compound & space group & case & functional & remark & result \\
\hline
Ta–ligand bond scission (Ta(N(CH3)2)(NH3)* → Ta(NH3)* + N(CH3)2*) on the N termination of ε-TaN(10-11) & - & - & optB88-vdW//rev-vdW-DF2 & this method puts whole depositions too far uphill & reaction energy relative to isolated adsorbed species, without coadsorbate interactions 0.09 eV \\
hydrogenated amorphous silicon carbide (SiC:H) with 42% H (modelled as Si40C44H60) & - & reaction Si-H + HCl → Si-Cl + H2 of one molecule with one Si-H bond, at one 1.49 Å bond picked for a low transition state and for a low product, with the attacked Si bonded to 1 H and 3 C, and the leaving H to 1 Si & rev-vdW-DF2 on r²SCAN+rVV10 geometries & barely checked against measurements; the glass is a bond-switching model; probably about 0.2 eV too low, to judge by coupled cluster on molecules & energy of the transition state with respect to the separated reactants (free molecule and glass) 0.67 eV; energy barrier relative to the most stable pre-reaction complex at the bond 0.56 eV \\
Rh & Fm-3m & O trapped at a vacancy, O next to 3 Rh, including the vacancy's formation, O taken from O2 gas & DFT (r2SCAN) & not checked against measurements & dissolution energy neglecting zero-point vibrations 1.32 eV; ZPE-corrected solution energy 1.34 eV \\
reaction Ta(CH3O)5(g) + 2 SiH3CH3(g) → TaSi2(s) + 5 CO(g) + 19/2 H2(g) + 2 CH4(g) & - & - & r²SCAN+rVV10//rev-vdW-DF2 & this method missed its lab check, putting depositions too far uphill & electronic reaction energy ΔE_r 10.62 eV; Gibbs free energy of reaction at 200 °C and 1 bar partial pressure of each gas 0.77 eV; Gibbs free energy of reaction at 300 °C and 1 bar partial pressure of each gas -0.90 eV; Gibbs free energy of reaction at 400 °C and 1 bar partial pressure of each gas -2.58 eV \\